Calculations on a defect pair of molybdenum substituting for tungsten and carbon substituting for sulfur in 2H-WS2 (space group P63/mmc) (2H polytype, at the measured lattice, charge 0, Cs symmetry, local vibrational mode: the 4th highest of 5, mostly of atoms other than the defect's C, in a phonon gap) with DFT-r2SCAN (remark: its lab check passed, but had no case like this) yield a harmonic vibrational wavenumber of 204 cm⁻¹.
With rev-vdW-DF2, we obtain for a substitutional Ir impurity at a lattice site 4.2 Å beneath the (0001) surface of Ru (remark: this method missed its lab check on pure metals) a substitution energy of Ir for Ru relative to bulk Ir and bulk Ru of -0.24 eV.
With DFT-r2SCAN, we obtain for a defect pair of an oxygen monovacancy and scandium substituting for hafnium in polar orthorhombic HfO2 (space group Pca21) (lowest-energy configuration for each charge state) (remark: the supercell may bias an open shell's anisotropy; not checked against measurements) a minimum principal component of the elastic dipole tensor for q = 0 (positive = expansive) of -3.6 eV, a P2 (q = 0), elastic dipole tensor eigenvalue with P1 ≤ P2 ≤ P3 (positive for expansion) of -0.6 eV and a highest principal component of the elastic dipole tensor, P_max (charge state 0, positive for expansion of the host) of 1.7 eV.
With CCSD(T)//ωB97X-D3(BJ), we obtain for the electron-induced fragmentation of BCl2(acac) vapor into BCl2⁺ + acac + 2 e⁻ (acac: acetylacetonato) (remark: not checked against measurements) a thermochemical threshold Eth(0 K) of 13.08 eV.
With one-shot HSE06 on r2SCAN+rVV10 orbitals and geometries, we obtain for a free-standing 5-cation-layer film of hexagonal P-3m1 La2O3 with (10-10) faces (hkl relative to a 3.9 Å × 3.9 Å × 6.1 Å cell, unpassivated) (remark: not checked against measurements; the k-mesh can miss a band edge) a depth of the bulk conduction band minimum below the higher of the two surface vacuum levels of 0.95 eV and an electron affinity from the bulk CBM at the surface with the lower vacuum level of 0.92 eV.
Calculations on the oxidative addition Rh(CH2CHCH2)(CO)2(g) + HBr(g) → RhH(CH2CHCH2)Br(CO)2(g) with transition-state theory with Eckart tunneling on PBE0-D3(BJ)//ωB97X-D3(BJ) (remark: the same calculation in ωB97M-V missed its lab check on rates; may be far slower at low pressure) yield a log10 of the high-pressure-limit rate constant (cm³ molecule⁻¹ s⁻¹) at 100 °C of -19.3, a log10 of the high-pressure-limit rate constant (cm³ molecule⁻¹ s⁻¹) at 200 °C of -18.0, a log10 of the high-pressure-limit rate constant (cm³ molecule⁻¹ s⁻¹) at 300 °C of -17.2 and a log10 of the high-pressure-limit rate constant (cm³ molecule⁻¹ s⁻¹) at 400 °C of -16.6.
With DFT (LDA), we obtain for Ti-substituted ZrO2 (monoclinic, P21/c) with a Ti cation fraction of 12.5% (coherent with the (111) plane of the polar phase at +2% biaxial strain, in its own most stable orientation, one SQS supercell (Zr28Ti4O64)) (remark: not checked against measurements; the polar phase is strongly distorted) an energy relative to the polar o-phase (Pca2_1) film of -16.9 meV per formula unit.
Calculations on an O atom (bonded to 1 In and 2 Ga; 2.56 Å from the defect) at interstitial H (charge -1; as H on metal; nearest metals Ga at 1.7 Å, In at 1.9 Å, In at 2.9 Å, In at 3.2 Å and Ga at 3.6 Å) in amorphous InGaO_x (In/Ga = 2/1) with LAK on r2SCAN geometries (remark: such values missed their lab check; a learned potential made the glass; usually not the lowest form at this charge) yield a ¹⁷O quadrupolar coupling constant C_Q of 5.95 MHz.
With optB88-vdW//rev-vdW-DF2, we obtain for SiH4 adsorbed on Si-terminated NbSi2(10-12) precovered with 13.7 Si per nm² (1.53 nm² cell) (remark: the same calculation in rev-vdW-DF2 missed its lab check on clean surfaces; the layer has a lower arrangement that the search missed) a binding energy to the surface (negative if bound) of -0.35 eV.
Calculations on the band of the skeletal bend at CH bonded to two C and Pt (mixed with the skeletal bend at C bonded to three C; the lower in wavenumber of 2 such; 2 modes per cell) at the reacting site after the step Pt(MeCp)Me3 → Pt(MeCp)Me2* + Me* on bare Ir(111) (1.0 nm² cell) with r2SCAN+rVV10 (remark: not checked against measurements; other bonds also changed, which the equation doesn't show; the product may have lower forms) yield an infrared intensity I⊥ (per cell, field perpendicular to the surface plane) of 1.3 km/mol.
Calculations on an O atom (neighbours Ga at 1.81 Å (which has 4 O), Zn at 1.99 Å (4 O), Zn at 2.00 Å (4 O), Zn at 2.20 Å (5 O)) in amorphous GaZnO_x (Ga/Zn = 1/5) (pristine, quenched model 1, 1 eV broadening, energies calibrated against the measured ZnO peak) with r2SCAN with a full core hole (remark: such values missed their lab check; a learned potential made the glass) yield an oxygen K-edge XAS onset (0.25 Mb cross-section threshold) of 532.45 eV, an intensity-weighted mean energy of the O K-edge absorption (528–548 eV) of 538.63 eV, a X-ray absorption peak energy Ep (O K edge, 1st of 2 peaks) of 535.6 eV and an O K-edge NEXAFS peak energy (2nd peak out of 2) of 543.4 eV.
Calculations on the gas-phase ligand exchange Ni(tmeda)Cl2 + Al(C2H5)3 → Ni(tmeda)(C2H5)Cl + Al(C2H5)2Cl (tmeda: tetramethylethylenediamine) with collision-limit rate theory on ωB97M-V//ωB97X-D3(BJ) (remark: not checked against measurements; no saddle was found, and the real rate may be far lower; a ground state's spin is unsure) yield a log10 of the upper-bound bimolecular rate constant in cm³/(molecule·s) at 100 °C (high-pressure limit) of -12.5, a log10 of the upper-bound bimolecular rate constant in cm³/(molecule·s) at 200 °C (high-pressure limit) of -11.8, a log10 of the upper-bound bimolecular rate constant in cm³/(molecule·s) at 300 °C (high-pressure limit) of -11.3 and a log10 of the upper-bound bimolecular rate constant in cm³/(molecule·s) at 400 °C (high-pressure limit) of -10.9.
With r2SCAN on HSE06 geometries, we obtain for a rhenium interstitial in Si-I (charge 0, spin 1/2, about D2 symmetry, nucleus: Si with 4 Si at 2.35 to 2.39 Å and 1 Re at 2.72 Å, 2.72 Å from the atom with the most spin, mean of 2 alike, the lower in axial coupling's size of 2 such) (remark: rough, as it's sensitive to the k-mesh; the isotropic part lacks core polarization) a Si-29 contact hyperfine constant of 10.4 MHz and an anisotropic HF interaction constant b for ²⁹Si (defined by A∥ = a + 2b) of -0.50 MHz.
Calculations on perovskite KTaO3 with 6 Na for K in 8 formula units (one quasi-random cell, stress-free, space group P42mc, pseudocubic axes a ≤ b ≤ c) with r2SCAN+rVV10 (remark: not checked against measurements) yield a cell length a of 3.900 angstrom, a b-axis lattice constant of 3.914 angstrom, a c-axis lattice constant of 3.914 angstrom and a formula-unit volume of 59.74 Å³.
Calculations on a surface O atom (bonded to Si, and to Si of the adsorbate; 0.7 Å above the adsorbate-free surface's top heavy atom) beside the adsorbed product of the step SiMe3(NMe2) → SiMe3* + NMe2* on hydroxyl-free, siloxane-reconstructed α-quartz SiO2(0001) surface (coverage 0.70 × 10¹⁴ cm⁻²) with PBEsol ΔSCF on r2SCAN+rVV10 geometries (remark: its lab check passed, but had no case like this; the product may have lower forms) yield a binding energy Eb of the oxygen 1s level with respect to the vacuum level of the surface without adsorbates (calibrated to one measured line) of 537.45 eV and an O 1s core-level shift with respect to the substrate line of -0.83 eV.
With RPBE//r2SCAN+rVV10, we obtain for the reaction Co(OCH3)* + Cl* + CH3OH(g) → Co(OCH3)2* + HCl(g) at the added Co atom (originally bonded to 4 Cl) on (10-14) surface of CoCl2 with one extra CoCl2 unit (surface area of 1.49 nm² per cell) (remark: not checked against measurements; its electronic state is in doubt) a ΔE_rxn for the ligand-uptake step of 0.54 eV.
With RPBE ΔSCF on r2SCAN+rVV10 geometries, we obtain for a surface Rh atom (bonded to 9 Rh, and to Cl of the adsorbate; level with the adsorbate-free surface's top heavy atom; one of 5 alike) beside reacted GaCl3 (split into ClGa (on Rh) and 2 × Cl (on Rh)) on bare Rh(111) surface (coverage 1.01 × 10¹⁴ cm⁻²) (remark: its lab check passed, but had no case like this; other products may be lower) a Rh 3d5/2 binding energy (referenced to the Fermi level, calibrated to one measured line) of 306.92 eV and a Rh 3d5/2 core-level shift with respect to the substrate line of -0.30 eV.
With binary-encounter-Bethe (BEB) theory on G0W0 levels//ωB97X-D3(BJ), we obtain for gaseous RhF5 (name: rhodium pentafluoride) (remark: not checked against measurements) a total electron-impact ionization cross section at 15 eV of 0.0979 Å², a total electron-impact ionization cross section at 20 eV of 1.47 Å², a total electron-impact ionization cross section at 30 eV of 4.69 Å², a total electron-impact ionization cross section at 50 eV of 8.19 Å², a total electron-impact ionization cross section at 70 eV of 9.70 Å² and a total electron-impact ionization cross section at 100 eV of 10.5 Å².
With DFT-r2SCAN, we obtain for an In atom (neighbours O at 2.13, 2.17, 2.27 and 2.34 Å; H at 1.84 and 1.87 Å; nearest metal In at 2.96 Å; 1.81 Å from the defect) at an O vacancy holding two H (charge 0; as two H on metals; the missing O was bonded to 2 In and 1 Ga; nearest metals In at 1.8 Å, In at 2.1 Å, Ga at 2.9 Å, In at 3.2 Å and In at 3.5 Å) in amorphous oxide with a metal composition of In:Ga:Zn = 10:1:1 (remark: not checked against measurements; a learned potential made the glass; with the core hole its sign may differ) an initial-state indium 1s core-electron binding energy minus its mean value in the film without defects of 0.37 eV and a ΔEB(In 1s, initial state) with respect to the same site in the defect-free cell of 0.50 eV.
Calculations on the SiH3CH3* → SiH2CH3* + H* step on Si-terminated NiSi2(111) at a CH2CHCH2 precoverage of 5.2 nm⁻² (in-plane cell area 1.15 nm²) with RPBE//rev-vdW-DF2 (remark: the surface itself rearranges; the layer has a lower arrangement that the search missed; the search may have missed a lower arrangement of the layer) yield a reverse activation energy relative to the separately adsorbed products of 1.69 eV.
Calculations on the reactant complex of the gas-phase ligand exchange TaBr5 + Al(N(CH3)2)3 → Ta(N(CH3)2)Br4 + Al(N(CH3)2)2Br (spin-zero state) with ωB97X-D3(BJ) yield a r_Al–Br (bond formed during the reaction) of 2.80 angstrom and a MBO of the Al–Br bond that forms in the reaction of 0.27.
With HISS + transition-state theory with r2SCAN prefactors, we obtain for a-In-Ga-Zn-O (In:Ga:Zn = 1:2:1) containing an H_i defect (structure 6, 171 atoms per cell) (remark: a learned potential made the glass; the activation energy is too high, to judge by measurements) an Ea(D) of the defect (q = +1, 100–400 °C) of 0.97 eV and an Arrhenius pre-exponential of the diffusivity as log10(D0 in cm²/s), q = +1, T = 100–400 °C of -2.5.
Calculations on Zr-doped GaN (P63mc, 1.39% of Ga sites substituted, 6.1×10²⁰ cm⁻³) (neutral dopants on a regular lattice, r2SCAN cell of the dopant-free crystal, SOC off) with LAK on r2SCAN geometries (remark: the same calculation in HSE06 missed its lab check) yield a computed Δ(EC − EV) of the pristine host with the same density n of jellium-compensated electrons of -0.010 eV, a blue shift of the absorption edge of the undoped host at the same electron concentration in jellium of 1.041 eV, an electron optical mass in the jellium-doped pure host at equal carrier density of 0.373 m_0 and a Drude plasma frequency of the pristine host with the same electron concentration and a uniform compensating background of 1.50 eV.
Calculations on titanium substituting for zirconium in m-ZrO2 (charge -1, spin 1/2, about C1 symmetry, nucleus: Zr with 7 O at 2.06 to 2.29 Å, 3.43 Å from the atom with the most spin) with PBEsol on HSE06 geometries yield a ∫(ρ↑ − ρ↓) dV over the atom's Voronoi cell of 0.009 electrons.
With RPBE//rev-vdW-DF2, we obtain for the reaction WO2Cl2(g) + 1/2 CH3CH2OH(g) → W(s) + CO2(g) + 2 HCl(g) + 1/2 H2O(g) (remark: this method missed its lab check, putting depositions too far uphill) a reaction energy without zero-point or thermal corrections of 2.04 eV, a reaction free energy ΔG(T = 200 °C, pi = 1 bar for each gas) of 0.69 eV, a reaction free energy ΔG(T = 300 °C, pi = 1 bar for each gas) of 0.44 eV and a reaction free energy ΔG(T = 400 °C, pi = 1 bar for each gas) of 0.20 eV.
With r2SCAN ΔSCF on r2SCAN+rVV10 geometries, we obtain for an N atom (in C8H27HfN4; bonded to 2 C and Hf) of reacted Hf(NMe2)4 (turned into C8H27HfN4 (with H3 from the slab, on O)) on (111) face of TiN with a full O adlayer, one-third H-capped, occupying the positions of the missing next N layer (coverage 0.62 × 10¹⁴ cm⁻²) (remark: not checked against measurements; an idealized termination; other products may be lower; the hole is probably overscreened in this small cell; a charge-transfer final state, so the main line may lie higher) a BE(N 1s) + Φ(adsorbate-free surface) − BE(N 1s, N bonded to 2 C and Hf in Hf(NMe2)4 gas) of 0.19 eV and a final-state (screening) part of the N 1s shift (relative to N bonded to 2 C and Hf in gaseous Hf(NMe2)4, after adding the adsorbate-free surface's work function) of -1.38 eV.
Calculations on the aqueous cleavage of the Si-O bond of Si(CH=CH2)(CH3)2-OSiH3 (a cluster model of a silylated oxide or low-k film) by H3PO4 (3 additional explicit water molecules, 1 M etchant, direct pathway without adduct formation) with ωB97M-V/SMD//B3LYP-D4 (remark: this method missed its lab check) yield a Gibbs free energy of association of the separated reactants into the reactant complex at 25 °C of 27.2 kJ mol⁻¹, an activation free energy with respect to the isolated reactants at 25 °C (Si–O scission with new Si–O bond formation and 3 H transfers) of 96.6 kJ mol⁻¹ and a ΔG(separated reactants → product complex) at 25 °C of 17.3 kJ mol⁻¹.
With DFT-r2SCAN, we obtain for an O atom (bonded to 1 In, 1 Ga and 1 Zn; 3.14 Å from the defect) at interstitial H (charge +1; as a hydroxyl; nearest metals Ga at 2.5 Å, In at 2.7 Å, Zn at 2.7 Å, Zn at 2.7 Å and Zn at 2.9 Å) in amorphous In-Ga-Zn oxide (In:Ga:Zn = 1:1:2) (remark: not checked against measurements; a learned potential made the glass; without the cell's charged background, about 0.2 eV higher per unit of positive charge; with the core hole its sign may differ) an initial-state oxygen 1s core-electron binding energy minus its mean value in the film without defects of 0.21 eV and a ΔEB(O 1s, initial state) with respect to the same site in the defect-free cell of 0.12 eV.
Calculations on interstitial H in amorphous Ga-Zn oxide (Ga:Zn = 2:1) (168-atom sample no. 7, Fermi level at the conduction band minimum, against ½H2) with HISS (remark: a learned potential made the glass; not checked against measurements) yield a formation energy of the energetically most favourable site, charge +1 of -0.11 eV.
Calculations on near-interfacial H_i defect in an a-HfO2/a-In2O3 stack (on the a-In2O3 side, 0.9 Å from interface 1, bonds: 1 O at charge +1, 2 In at charge -1, Fermi level at the valence band maximum of a-In2O3, chemical potential from H2 molecules) with DFT-HSE06 (remark: one site in one model; its depth differs with its charge; not checked against measurements) yield a formation energy, charge state -1 of 3.90 eV.
With LAK on r2SCAN geometries, we obtain for a Ga atom (bonded to 5 O; 3.05 Å from the defect) at interstitial H (charge -1; as a hydroxyl; nearest metals Zn at 2.5 Å, Zn at 2.8 Å, In at 2.8 Å, In at 2.8 Å and Zn at 2.8 Å) in amorphous oxide with a metal composition of In:Ga:Zn = 5:1:3 (remark: such values missed their lab check; a learned potential made the glass; it may ionize in a larger cell; metals trap two of the electrons, and in HSE06 such forms are almost never as stable as charge +1; includes a lasting rearrangement of the glass) a nuclear quadrupole coupling constant C_Q of ⁷¹Ga of -14.1 MHz.
With DFT-r2SCAN, we obtain for a defect pair of fluorine substituting for nitrogen and beryllium substituting for gallium in wurtzite GaN (charge +1, Cs symmetry, local vibrational mode: the 5th highest of 5, in a phonon gap) a modal KE fraction (N neighbour, 1.71 Å from defect Be) of 0.32, a fractional contribution of the defect's beryllium atom to the kinetic energy of the mode of 0.26, a KE(N)/KE(mode) for N at 1.70 Å from defect Be (higher ratio of 2 such atoms) of 0.10, a kinetic energy distribution (KED) fraction for the more weakly contributing of 2 N atoms located 1.70 Å from the defect Be of 0.10 and an angle of the mode eigenvector to the crystallographic c axis at the defect's beryllium atom of 3 degrees.